- P diffusion along the bcc Mo Σ3[1-10](112) STGB: RPBE (remark: the same calculation in r2SCAN missed its lab check) migration barrier of the pair of substitutional P and a vacancy on Mo sites (along [1-10]) 1.43 eV, migration barrier of the pair of substitutional P and a vacancy on Mo sites (along [11-1]) 1.37 eV, migration barrier of the P interstitial or interstitialcy (along [1-10]) 1.22 eV, migration barrier of the P interstitial or interstitialcy (along [11-1]) 1.45 eV